1. W2MoS3Se3 in Cm, +1.6% biaxial strain in the (001) plane: HSE06@PBE calculated band gap 1.37 eV
2. InGa2N3 in P3m1: LDA calculated band gap 0.48 eV
3. Ru2Rh3Co3 in P3m1, +1% biaxial strain in the (0001) plane: GGA-PBEsol magnetic moment 0.76 μB/atom
4. LiNbO3 in P21/c, uniaxial strain ε = -2.25% along [100]: PET-OMAD-S (machine-learned potential) energy relative to the unstrained cell 0.968 meV/atom, uniaxial stress, positive in tension -1.147 GPa